Q: What does rev-vdW-DF2 give for an ordered monolayer of the silanetriol C12H28O3Si (O-H* + R-Si(OH)3 → O-Si(OH)2R* + H2O, R = dodecyl) on α-quartz SiO2(0001) with a surface concentration of geminal silanols of 9.7 × 10¹⁴ cm⁻² (4.87 molecules per nm², 1 per cell) (remark: not checked against measurements; the silanes aren't cross-linked; includes a rearrangement of the surface)?
A: The average reaction energy per adsorbate (uncoated surface and gas as reference, negative = favourable) is -1.39 eV and the area-normalized reaction energy with respect to the uncoated substrate and the vapor (negative values favorable) is -6.8 eV/nm².

Q: What does HSE06 on r²SCAN geometries give for InAs (F-43m) with Be on 6.25% of the In sites (1.1×10²¹ cm⁻³) (periodic array of neutral dopants, at the undoped r2SCAN+rVV10 lattice, no spin-orbit coupling) (remark: not checked against measurements)?
A: The Fermi level depth below the valence band maximum (undoped host, rigid-band approximation, same hole concentration) is 0.295 eV and the N(E_F) of the undoped host with rigid bands at the same hole concentration is 6e+21 per eV per cm³.

Q: What does DD-RSH-CAM give for lithium at an interstitial site in corundum (aluminum(III) oxide)?
A: The d_min(Li–O), q = +1 is 1.92 angstrom.

Task: estimate the PBE0-D3(BJ)/SMD//B3LYP-D4 result for the aqueous cleavage of the B-N bond of B(NH2)(OH)-NHB(NH2)2 (a cluster model of boron nitride) by OH⁻ (3 further explicit waters, etchant at 1 mol/L, associative path) (remark: this method missed its lab check).
Answer: ΔG of the product complex vs. separated reactants (25 °C) -10.9 kJ/mol

Q: What does transition-state theory on optB88-vdW//r²SCAN+rVV10 give for the reaction MoO2Cl2 → MoO2Cl2* (between the inhibitors) at a full inhibitor layer of trimethoxy(propyl)silane (bound by Si(nPr)(OMe)3 → SiC6H15O3* + ½ H2; 1.9 per nm²) on clean ruthenium (0001) surface (1.57 nm² cell, gas at 10 Pa) (remark: not checked against measurements; from a constrained structure, not a true saddle; the adsorbed precursor is ionized, so this holds only at about one per cell; the inhibitors move aside, over an unknown barrier; the top may be a constrained point on the way into the layer; with estimated vibrations)?
A: The log10 of the first-order rate constant for reaction of the adsorbed species, in s⁻¹, at 400 °C is 7.2.

Task: estimate the HSE06-D3(BJ)//r²SCAN+rVV10 result for the reaction HfCl4 → HfCl3* + Cl* at a full inhibitor layer of methanesulfonic acid (bound by MeSO3H + OH* → CH3SO3* + H2O; 4.2 per nm²), less one molecule per cell, on amorphous HfO2 with 6.7 OH per nm² (1.19 nm² cell) (remark: not checked against measurements; one patch of a glass that a learned potential made; the reference layer relaxed to a lower form).
Answer: E_TS relative to the separated reactants -0.49 eV, energy barrier with respect to the adsorbed state 0.84 eV and transition-state destabilization by the inhibitor (positive if raised), inhibited minus uninhibited surface at their respective best sites 1.88 eV

Q: What does r²SCAN-D4/SMD//B3LYP-D4 with 12 explicit outer waters give for the aqueous protolytic equilibrium [Al(NO3)(H2O)5]²⁺ ⇄ [Al(NO3)(OH)(H2O)4]⁺ + H⁺ (ligand, in any protonation state: nitrate) (remark: the same calculation in ωB97M-V/SMD missed its lab check; the method's mean absolute error on like measurements is 2.6 log units)?
A: The pK_a at 25 °C is 2.9.

Q: What does LAK on r²SCAN geometries give for an O atom (neighbours Zn at 1.93 Å (which has 4 O), Zn at 2.02 Å (4 O), Zn at 2.02 Å (4 O), Zn at 2.18 Å (5 O); 2.42 Å from the defect) with the most spin in its sphere at interstitial H (charge 0; as H on metal; nearest metals Zn at 1.7 Å, Zn at 1.7 Å, Zn at 2.6 Å, Zn at 2.7 Å and Zn at 3.0 Å) in amorphous InGaZnO4 quenched at 270 K/ps (remark: a learned potential made the glass; this form is never the stable one in HSE06)?
A: The ¹⁷O isotropic hfcc is -70.0 MHz, the oxygen-17 principal hyperfine parameter A of smallest magnitude is -32.0 MHz, the ¹⁷O hyperfine coupling A_yy (intermediate-magnitude principal value) is -32.0 MHz and the largest-magnitude principal component of the oxygen-17 hyperfine interaction is -147 MHz.

Q: What does transition-state theory on r²SCAN+rVV10 give for tricarbonyl(trimethylenemethane)ruthenium adsorbed on a full inhibitor layer of trimethoxy(propyl)silane (bound by Si(nPr)(OMe)3 + H* → SiC5H13O2* + CH4O; 1.8 per nm²) on TiN(111) capped by 1 ML O in the next-layer N positions, with one in three O bearing H (1.62 nm² cell, gas at 10 Pa) (remark: not checked against measurements; with estimated vibrations)?
A: The lg θ_eq for molecular adsorption at 250 °C, with no reactions considered is -8.3.

Q: What does LAK give for orthorhombic Sc5Rh2In4 in Pbam (r2SCAN structure, axes c < a < b)?
A: The specific Sharvin conductance, (111) plane is 0.414 ×10¹⁵ S/m².

Q: What does r²SCAN+rVV10 give for the reaction C8H17S* → C8H16 + SH* at a full inhibitor layer of 1-octanethiol (bound by OctSH → C8H17S* + ½ H2; 6.1 per nm²) on clean copper (111) surface (1.48 nm² cell) (remark: this method missed its lab check on layers' densities and losses)?
A: The ΔE_rxn (separated products) is 2.15 eV.

Q: What does spin-polarized r²SCAN+rVV10 on geometries relaxed without spin give for a (001) slab of Hf0.5Zr0.5O2 in the polar orthorhombic Pca2_1 phase between the NiO2 faces of shorted LaNiO3(001) electrodes (8 cation planes thick, ordered alloy, cubic perovskite LaNiO3 strained to fit the film, abrupt single-domain model, polarization counted from cubic fluorite) (remark: the same calculation in r2SCAN+rVV10 missed its lab check; the electrode is strained by up to 6.2%; an electrode reconstructed; a band edge is near the Fermi level in r2SCAN+rVV10, so carriers may spill into the film; includes any change in the interface's bonding)?
A: The ΔΦ_B for electrons (P away from electrode − P toward electrode) is 0.35 eV.

Q: What does ωB97M-V//r²SCAN+rVV10 give for the reaction O-H* + Hf(NMe2)4 → O-Hf(NMe2)3* + HNMe2 (Hf(NMe2)4 = tetrakis(dimethylamido)hafnium) at a full inhibitor layer of bis(dimethylamino)dimethylsilane (bound by SiMe2(NMe2)2 + H* → SiC4H12N* + C2H7N; 2.0 per nm²), less one molecule per cell, on β-Si3N4(0001) with 6.0 OH and 6.0 NH per nm² (1.50 nm² cell) (remark: not checked against measurements; the separated products may be too high; the slab has a lower form)?
A: The ΔE_r for non-interacting reactants going to non-interacting products is -1.79 eV.

Task: estimate the r²SCAN+rVV10 result for aniline adsorbed on Si0.5Ge0.5(100), with OH on each dimer's Si and H on its Ge, on alternate sides of the row (coverage 0.82 per nm², intact) (remark: one random arrangement of the alloy).
Answer: net atoms-in-molecules (Bader) charge on the adsorbate 0.06 e and ΔE_vac on adsorption -0.18 eV

Task: estimate the optB88-vdW//rev-vdW-DF2 result for the reaction Ta(CO)* → Ta* + CO* on N-terminated ε-TaN(10-11) (remark: this method puts whole depositions too far uphill).
Answer: reaction energy for separately adsorbed reactants and products 1.05 eV

Q: What does r²SCAN ΔSCF on r²SCAN+rVV10 geometries give for a C atom (in C2H5; bonded to 3 H and C, and to W of the surface; one of 2 alike) of reacted AlEt3 (split into C2H5Al (on W) and 2 × C2H5 (on W)) on adsorbate-free W(110) (coverage 0.88 per nm²) (remark: not checked against measurements; other products may be lower)?
A: The core-level C 1s binding-energy shift (relative to C bonded to 3 H and C in gaseous AlEt3, after adding the adsorbate-free surface's work function) is -0.09 eV, the initial-state part of the C 1s shift (relative to C bonded to 3 H and C in gaseous AlEt3, after adding the adsorbate-free surface's work function) is 2.76 eV and the final-state (screening) part of the C 1s shift (relative to C bonded to 3 H and C in gaseous AlEt3, after adding the adsorbate-free surface's work function) is -2.85 eV.

Task: estimate the RPBE result for migration of the Pd(Mo)–V(Mo) pair in body-centered cubic molybdenum (path: the lowest for long-range travel).
Answer: migration barrier 1.23 eV

Q: What does hybrid DFT (HSE06) give for polar orthorhombic (space group No. 29) Hf0.5Zr0.5O2 co-substituted with La (6.25% of cation sites) and Ti (3.12% of cation sites) plus compensating O-site vacancies (1.56% of O sites) (stress-free, one quasi-random Zr15Hf14La2TiO63 cell, single domain, axis 1 the long one and 3 along the polarization as counted from fluorite) (remark: not checked against measurements)?
A: The piezoelectric stress coefficient e33 is -1.51 C/m2, the piezoelectric stress coefficient e31 is -2.35 C/m2, the piezoelectric stress coefficient e32 is -1.78 C/m2, the piezoelectric stress coefficient e15 is -0.47 C/m2 and the piezoelectric stress coefficient e24 is 0.52 C/m2.

Q: What does DFT (PBEsol) give for Au(i) migration in 4H-carborundum in P6_3mc (path: the lowest for long-range travel within one plane, charge -1) (remark: a rival form or path lies close; not checked against measurements)?
A: The ΔP_min, lowest principal value of the transition-state elastic dipole tensor less the orientational average of the ground-state one (P > 0 for expansion) is -6.8 eV, the intermediate principal value of the saddle-point elastic dipole tensor relative to the orientation-averaged ground state (positive = expansive) is 4.6 eV and the max. principal value of the migration dipole tensor, transition state minus orientational average of the ground state (> 0 for expansion) is 17.7 eV.

Q: What does DFT (r2SCAN) give for P substituting for Rh at the Σ3 (112)[1-10] symmetric tilt grain boundary in RhAl with the CsCl structure (substituting on the most open Rh site, one solute atom per 0.87 nm²) (remark: not checked against measurements)?
A: The segregation energy relative to a substitutional site in bulk RhAl (negative = favorable segregation) is -0.78 eV.

Q: What does r²SCAN+rVV10 give for a free-standing β-Ga2O3 (100) slab (C2/m phase) with 6 cation layers (indexed on a 12.2 × 3.0 × 5.8 Å cell, 2×1 cell, with 2 NH3 taken up on each face per 35 Å² cell) (remark: not checked against measurements)?
A: The Δd_1,2/d_bulk (cation layers counted from the surface, average of both surfaces) is 0.0 %, the Δd_2,3/d_bulk (cation layers counted from the surface, average of both surfaces) is -0.8 % and the Δd_3,4/d_bulk (cation layers counted from the surface, average of both surfaces) is -0.1 %.

Task: estimate the DFT (r2SCAN) result for normal In-O bond near the interface of a-Al2O3 on a-InGaZnO4 (2.0 Å into the amorphous InGaZnO4 from interface 1, total charge 0, reaction: In-O + H2O → In-OH + H-O) (remark: one path at one site in one model; the bonds that change differ from those named; only H's modes are counted, with one too many at the saddle; not checked against measurements).
Answer: zero-point energy of the transition state minus that of the reactant state, with hydrogen -0.004 eV, ZPE correction to E_a,fwd with D in place of H -0.003 eV, zero-point correction to the reverse barrier with hydrogen -0.004 eV, zero-point contribution to the barrier of the back reaction with deuterium -0.003 eV, ZPE correction to the reaction energy (H) 0.000 eV and ZPE(final state) − ZPE(initial state), D isotope 0.000 eV

Q: What does ωB97M-V//ωB97X-D3(BJ) give for dissociative electron attachment to gas-phase MoCl(NH2) producing MoCl⁻ and NH2 (remark: not checked against measurements; a ground state's spin is unsure)?
A: The thermodynamic threshold energy at 0 K is 2.24 eV.

Q: What does transition-state theory on r²SCAN+rVV10 give for the etch step Br2(g) → Br (on 1 Ga) + Br (on 1 N) (Br2 breaking its Br-Br bond) on bare (10-10) surface of GaN (0.99 nm² cell) (remark: not checked against measurements; a lower path may exist)?
A: The log10 of the forward rate constant (s⁻¹) at 25 °C, starting from the adsorbed reactant is 10.8, the log10 of the forward rate constant (s⁻¹) at 250 °C, starting from the adsorbed reactant is 11.4 and the log10 of the forward rate constant (s⁻¹) at 600 °C, starting from the adsorbed reactant is 11.7.